Computed values

A (102) slab of beta-manganese monoboride was studied in DFT-r2SCAN, where its work function equals 4.60 eV.
Within DFT-r2SCAN, intermetallic Ho2Pt (Pnma, no. 62) is found to have a shear modulus μ of 25 GPa and an E-modulus of 69 GPa.
Within DFT-r2SCAN, TlGaTeS (Fmmm, no. 69) is found to have a ρ of 6.32 g cm⁻³, a formation energy with respect to competing phases of 48 meV atom⁻¹ and a cohesive energy (E_coh) of 3.11 eV per atom.
Within DFT-r2SCAN, intermetallic Fe2TaGa (Fm-3m, no. 225) is found to have a magnetic moment of 0.00 Bohr magnetons per atom.
Dy2Sn2O7 (Fd-3m) was studied in DFT-HSE06 (remark: without spin-orbit coupling), where its N_v*K* for holes (HSE06) equals 3.7, its smallest eigenvalue of the HSE06 hole effective mass tensor equals 1.79 mₑ, its m_h* in the heaviest direction (HSE06) equals 1.79 mₑ, its minimum vertical separation between the two highest valence bands near the VBM (HSE06) equals 0.00 eV, its assured N_v*K* for holes (HSE06) equals 3.7 and its assured hole density-of-states effective mass (HSE06) equals 4.24 mₑ.
the cesium indium oxide Cs2In2O3 (Pnc2, no. 30) was studied in an optimally tuned hybrid (PBE-based, with a spin-orbit correction), where its computed band gap indirectness (E_dir − E_g) from the optimally tuned hybrid equals 0.00 eV.
KAsSeS (Cc) was studied in r2SCAN+rVV10, where its ρ equals 3.21 g cm⁻³ and its cohesive energy (E_coh) equals 3.18 eV per atom.
Within DFT-HSE06, Ag3HgVO4 (P1) (carriers: holes) is found to have a smallest eigenvalue of the HSE06 hole effective mass tensor of 0.44 mₑ, a m_h* in the heaviest direction (HSE06) of 1.42 mₑ, an assured hole density-of-states effective mass (HSE06) of 0.97 mₑ, a N_v*K* for holes (HSE06) of 1.5, an assured N_v*K* for holes (HSE06) of 1.5 and a minimum vertical separation between the two highest valence bands near the VBM (HSE06) of 0.87 eV.
MgAl2SiAs4 (P-42m, no. 111) was studied in DFT-r2SCAN, where its B_0 equals 71 GPa.
the lutetium tantalum phosphide LuTaP2 (P63/mmc, no. 194) was studied in DFT-r2SCAN, where its shear modulus μ equals 87 GPa and its E-modulus equals 216 GPa.
the calcium zinc tin phosphide CaZnSnP2 (P63mc, no. 186) (temperature: 300) was studied in r2SCAN+rVV10, where its largest eigenvalue of κ_lat (r2SCAN, phonon BTE, T = 300 K) equals 7.50 W/mK, its Tr(κ_L)/3 of the isotopically pure material at 300 K (BTE, r2SCAN functional) equals 6.46 W/mK, its four-phonon contribution to the total scattering rate of heat-carrying phonons at 300 K (BTE, r2SCAN) equals 4.7 %, its Λ at κ_cum/κ_L = 0.5 (r2SCAN phonon BTE, 300 K) equals 66.4 nm, its κ_L along a at 300 K (BTE, r2SCAN) equals 7.50 W/mK and its r2SCAN lattice thermal conductivity κ_L in the b direction at 300 K from the phonon Boltzmann equation equals 7.50 W/mK.
Within r2SCAN, from the optical spectrum, Mg2TiTaWN5 (P63mc, no. 186) is found to have a Drude plasma energy ħω_p of 3.49 eV.
Within the Wannier-Mott model (on r2SCAN's masses and permittivity), ordered Ga0.5Al0.5P (Pna21, no. 33) (remark: by the Wannier-Mott model) is found to have a computed electron–hole binding energy counted in the optical gap E_opt of 0.03 eV.
Within r2SCAN+U, Na2VHO2 (C2/m, no. 12) is found to have a B_0 of 84 GPa.
Within DFT-HSE06, LiSiAsO5 (P321, no. 150) is found to have a computed electronic band gap of 4.47 eV.
A (010) slab of zinc titanium molybdenum oxide Zn3Ti4Mo3O20 (P2/c, no. 13) was studied in DFT-r2SCAN, where its surface energy γ equals 0.43 J/m².
CsAu (Fm-3m) was studied in DFT-r2SCAN, where its computed E_P at the smallest direct gap equals 2.78 eV.
SiOF6 (Cm, no. 8) was studied in r2SCAN+rVV10, where its shear modulus μ equals 6 GPa and its E-modulus equals 15 GPa.
the palladium tin oxide Pd3SnO8 (C2/m, no. 12) (temperature: 300) was studied in DFT-r2SCAN, where its largest eigenvalue of κ_lat (r2SCAN, phonon BTE, T = 300 K) equals 77.26 W/mK, its Tr(κ_L)/3 of the isotopically pure material at 300 K (BTE, r2SCAN functional) equals 37.46 W/mK, its four-phonon contribution to the total scattering rate of heat-carrying phonons at 300 K (BTE, r2SCAN) equals 5.2 %, its Λ at κ_cum/κ_L = 0.5 (r2SCAN phonon BTE, 300 K) equals 116.8 nm, its κ_L along a at 300 K (BTE, r2SCAN) equals 6.38 W/mK and its r2SCAN lattice thermal conductivity κ_L in the b direction at 300 K from the phonon Boltzmann equation equals 77.26 W/mK.
Within r2SCAN+U, NiMn2O4 (P4122) is found to have a computed electronic band gap of 1.15 eV.
Within DFT-r2SCAN, the zirconium niobium nitride Zr3NbN4 (Pm-3m, no. 221) is found to have a ρ of 7.49 g cm⁻³, a formation energy with respect to competing phases of 80 meV atom⁻¹, a cohesive energy (E_coh) of 7.05 eV per atom and an electronic DOS g(E_F) of 0.39 per eV per atom.
Within DFT-r2SCAN, intermetallic CaPr2YZn2 (P4/mmm, no. 123) is found to have a volume of 29.2 Å³/atom.
Cs2TiSnMo2O8(AsO4)2 (P-1, no. 2) was studied in DFT-r2SCAN, where its ΔE_f equals -2.05 eV per atom.
Within DFT-r2SCAN, BeGeAs2 (Pmc21, no. 26) is found to have a magnetic moment of 0.00 Bohr magnetons per atom.
Within DFT-r2SCAN, intermetallic Ag3Au2In (P-3m1, no. 164) is found to have a degree of current spin polarization (negative when minority-spin dominated) of 0.00 %, a ħω_p (minimum over directions) of 7.91 eV, a ħω_p (largest principal component) of 8.57 eV, a ρ × λ of 9.6 10⁻¹⁶ Ω m², a best-axis ρλ product of 9.1 10⁻¹⁶ Ω m² and a ρλ along the worst axis of 10.9 10⁻¹⁶ Ω m².
the silver zinc oxide Ag2ZnO2 (P21/c, no. 14) was studied in DFT-r2SCAN, where its volume equals 14.9 Å³/atom.
Within Boltzmann equation in r2SCAN+rVV10, HfGeTe4 (Cm, no. 8) (temperature: 300) is found to have a mean relative phonon linewidth at 300 K (dispersion-corrected r2SCAN) of 1.3 % and a proportion of κ_L due to wave-like phonon tunnelling at 300 K (Boltzmann equation, r2SCAN) of 3.15 %.
KSbO(OH)4 (P4/m, no. 83) was studied in DFT-r2SCAN, where its volume equals 11.2 Å³/atom.
the rubidium thallium sulfide RbTlS2 (I4/mcm, no. 140) was studied in DFT-HSE06, where its computed minimum direct band gap equals 2.36 eV and its computed electronic band gap E_g with SOC included equals 2.34 eV.
Within DFT-r2SCAN, ScCu3Al2 (P-3m1) is found to have a median-to-maximum ratio of the plasma frequencies along the three principal axes of 0.89, a solar-weighted absorptance of a planar surface of 35 %, a T_vis (daylight, 10 nm thick film) of 29 %, a −ε_1/ε_2 at 633 nm of 0.40, a R at 633 nm of 56 % and a reflectance difference between polarizations at 633 nm of 12 points.
Within r2SCAN+rVV10, the (110) surface of (NO)(B2F7) (P1) (remark: may be polar) is found to have a surface energy γ of 0.21 J/m².
Within r2SCAN, from the optical spectrum, the iridium boride Ir2B3 (P63/mmc, no. 194) (wavelength: 633, thickness: 10) is found to have a Drude plasma energy ħω_p of 4.69 eV.